{"compound": "β-Si3N4(0001) terminated with 6.0 NH2 and 6.0 NH groups per nm²", "system": "reaction N-Si(SiCl3)Cl2* + H → N-Si(SiCl3)Cl* + HCl (ligand's removal by a hydrogen atom; following N-H* + Si2Cl6 → N-Si(SiCl3)Cl2* + HCl; the grafted Si is bonded to one NH of the surface; SiCl3 = trichlorosilyl), surface cell area 1.50 nm²", "method": "transition-state theory on HSE06-D3(BJ)//r²SCAN+rVV10", "remark": "not checked against measurements", "decadic logarithm of the rate per available site in 1/s, from the gas phase over the barrier, at 1 Torr and 100 °C": -2.8, "decadic logarithm of the rate per available site in 1/s, from the gas phase over the barrier, at 1 Torr and 200 °C": -1.1, "decadic logarithm of the rate per available site in 1/s, from the gas phase over the barrier, at 1 Torr and 300 °C": 0.0, "decadic logarithm of the rate per available site in 1/s, from the gas phase over the barrier, at 1 Torr and 400 °C": 0.8}
{"compound": "alpha-cristobalite SiO2 (101) surface, single silanol coverage 4.9 /nm²", "system": "reaction O-SiCl3* + NH3 → O-SiCl2(NH2)* + HCl (co-reactant's ligand exchange; following O-H* + SiCl4 → O-SiCl3* + HCl; the grafted Si is bonded to one O of the surface), surface cell area 1.63 nm²", "method": "transition-state theory on ωB97M-V//r²SCAN+rVV10", "remark": "r2SCAN+rVV10 missed its lab check on barriers; the products lie above the transition state", "decadic logarithm of the rate per available site in 1/s, from the gas phase over the barrier, at 1 Torr and 100 °C": 3.8, "decadic logarithm of the rate per available site in 1/s, from the gas phase over the barrier, at 1 Torr and 200 °C": 3.6, "decadic logarithm of the rate per available site in 1/s, from the gas phase over the barrier, at 1 Torr and 300 °C": 3.5, "decadic logarithm of the rate per available site in 1/s, from the gas phase over the barrier, at 1 Torr and 400 °C": 3.5, "log10(k/s⁻¹) from the adsorbed state at 100 °C": 6.0, "log10(k/s⁻¹) from the adsorbed state at 200 °C": 7.5}
{"compound": "Si(110) surface with each topmost Si atom bonded to one H atom", "system": "etch step (*Si)(*SiH)2SiH + HBr(g) → (*Si)(*SiH)2SiBr + H2(g) (HBr replacing H), 1.25 nm² supercell", "method": "transition-state theory on RPBE//r²SCAN+rVV10", "remark": "r2SCAN+rVV10 missed its lab check on barriers", "log base 10 of the number of barrier crossings per second per open site from the gas at 25 °C and 1 Torr": -20.4, "log base 10 of the number of barrier crossings per second per open site from the gas at 250 °C and 1 Torr": -10.2, "log base 10 of the number of barrier crossings per second per open site from the gas at 600 °C and 1 Torr": -4.7}
{"compound": "hydroxylated α-Al2O3 substrate, (0001) face, bridging OH site density 15.3 nm⁻²", "system": "reaction O-H* + B2H6 → O-B2H5* + H2 (first ligand exchange), surface cell area 1.37 nm²", "method": "transition-state theory on HSE06-D3(BJ)//r²SCAN+rVV10", "remark": "r2SCAN+rVV10 missed its lab check on barriers; a lower path may exist; other bonds change too", "decadic logarithm of the rate per available site in 1/s, from the gas phase over the barrier, at 1 Torr and 100 °C": -16.6, "decadic logarithm of the rate per available site in 1/s, from the gas phase over the barrier, at 1 Torr and 200 °C": -12.7, "decadic logarithm of the rate per available site in 1/s, from the gas phase over the barrier, at 1 Torr and 300 °C": -10.1, "decadic logarithm of the rate per available site in 1/s, from the gas phase over the barrier, at 1 Torr and 400 °C": -8.3}
{"compound": "clean Ge(001)-(2×1) capped with a single atomic layer of Si", "system": "reaction SiH3CH3(g) → SiH2CH3* + H* (dissociative adsorption) at the two atoms of one dimer (bare Si and bare Si), surface cell area 2.56 nm²", "method": "transition-state theory on RPBE//r²SCAN+rVV10", "remark": "r2SCAN+rVV10 missed its lab check on barriers", "decadic logarithm of the rate per available site in 1/s, from the gas phase over the barrier, at 1 Torr and 300 °C": -1.3, "decadic logarithm of the rate per available site in 1/s, from the gas phase over the barrier, at 1 Torr and 400 °C": -0.8, "decadic logarithm of the rate per available site in 1/s, from the gas phase over the barrier, at 1 Torr and 500 °C": -0.4}
{"compound": "2×1 reconstruction of the clean Ge(001) surface", "system": "reaction SiH3CH3(g) → SiH2CH3* + H* (dissociative adsorption; SiH2CH3 goes to the Ga atom and H to the Ge atom) at the two atoms of one dimer (bare Ge and bare Ga), surface cell area 2.56 nm²", "method": "transition-state theory on rev-vdW-DF2//r²SCAN+rVV10", "remark": "r2SCAN+rVV10 missed its lab check on barriers; one fragment hasn't reached its own site", "decadic logarithm of the rate per available site in 1/s, from the gas phase over the barrier, at 1 Torr and 300 °C": -2.0, "decadic logarithm of the rate per available site in 1/s, from the gas phase over the barrier, at 1 Torr and 400 °C": -1.4, "decadic logarithm of the rate per available site in 1/s, from the gas phase over the barrier, at 1 Torr and 500 °C": -1.0, "log10(k/s⁻¹) from the adsorbed state at 300 °C": 5.6, "log10(k/s⁻¹) from the adsorbed state at 400 °C": 6.6, "log10(k/s⁻¹) from the adsorbed state at 500 °C": 7.3}
{"compound": "Ge(100)-2×1 with both atoms of every dimer capped by a single H", "system": "reaction Ge-H* + WF6 → Ge-WF5* + HF (ligand exchange on a hydrogen-ended surface), surface cell area 1.28 nm²", "method": "transition-state theory on rev-vdW-DF2//r²SCAN+rVV10", "remark": "not checked against measurements", "decadic logarithm of the rate per available site in 1/s, from the gas phase over the barrier, at 1 Torr and 100 °C": -15.9, "decadic logarithm of the rate per available site in 1/s, from the gas phase over the barrier, at 1 Torr and 200 °C": -12.2, "decadic logarithm of the rate per available site in 1/s, from the gas phase over the barrier, at 1 Torr and 300 °C": -9.7, "decadic logarithm of the rate per available site in 1/s, from the gas phase over the barrier, at 1 Torr and 400 °C": -8.0, "log10(k/s⁻¹) from the adsorbed state at 100 °C": -8.7, "log10(k/s⁻¹) from the adsorbed state at 200 °C": -4.4}
{"compound": "bare monoclinic WO3(001)", "system": "etch step COF2(g) → COF (on 1 O) + F (on 1 W) (COF2 breaking its C-F bond), 1.08 nm² cell", "method": "transition-state theory on rev-vdW-DF2//r²SCAN+rVV10", "remark": "not checked against measurements; a higher saddle may lie on the way", "log10 of the rate in s⁻¹ at which a free site reacts over the barrier with the gas at 1 Torr, 25 °C": -10.4, "log10 of the rate in s⁻¹ at which a free site reacts over the barrier with the gas at 1 Torr, 250 °C": -5.7, "log10 of the rate in s⁻¹ at which a free site reacts over the barrier with the gas at 1 Torr, 600 °C": -3.1, "log10(k/s⁻¹) from the adsorbed state at 25 °C": -7.4, "log10(k/s⁻¹) from the adsorbed state at 250 °C": 0.9, "log10(k/s⁻¹) from the adsorbed state at 600 °C": 5.3}